r²SCAN gives a substitutional gallium impurity at the germanium site (Ga_Ge) in W₄TaGe₂Si₈ [I4/mmm] (dopant: Ga, 12.5%) a density of states within about 0.4 eV of the Fermi level of 0.164 states/eV per atom.